AlGeS₃ in P3̄1m, No. 162
functional: HSE06+BSE
binding energy E_bind of the lowest momentum-direct exciton: 0.311 eV
optical reflectivity at a wavelength of 589 nm: 22.67 %
RI at 589 nm: 2.818

SrH₂S₂ in P3̄m1, No. 164, two-dimensional structure, 1-layer slab
functional: HSE06+BSE
binding energy E_bind of the lowest momentum-direct exciton: 1.878 eV
EX (lowest bright state): 3.048 eV

Ca2BiAsO6 in Cmc21
functional: HSE06+BSE
binding energy E_bind of the lowest momentum-direct exciton: 0.843 eV
index of refraction at 589 nm (excitons included): 2.094

gadolinium niobate (GdNbO₄) in P2/c, No. 13
functional: HSE06+BSE
remark: doubtful
binding energy E_bind of the lowest momentum-direct exciton: 0.988 eV
index of refraction at 589 nm (excitons included): 2.209

GeC₂N₄ in Pn3̄m, No. 224
functional: G0W0+BSE
binding energy E_bind of the lowest momentum-direct exciton: 2.257 eV
EX (lowest bright state): 5.132 eV
index of refraction at 589 nm (excitons included): 1.680

SnHfS₄ in C2/c, No. 15, two-dimensional structure, 1-layer slab
functional: HSE06+BSE
binding energy E_bind of the lowest momentum-direct exciton: 0.788 eV
EX (lowest bright state): 1.439 eV

KBH4 in P42/nmc, (100) surface, 4.6 Å film
functional: HSE06+BSE
binding energy E_bind of the lowest momentum-direct exciton: 2.401 eV
EX (lowest bright state): 4.200 eV

ZnSn₃O₄ in Amm2, No. 38, two-dimensional structure, 1-layer slab
functional: HSE06+BSE
binding energy E_bind of the lowest momentum-direct exciton: 1.433 eV
EX (lowest bright state): 2.495 eV